First-principles data

[r2SCAN] CdSc4P4Se (R3m): volume = 27 Å^3/atom
[RPA@r²SCAN] Sc4SnC2Se (P-6m2): heat of formation = -1.1 eV per atom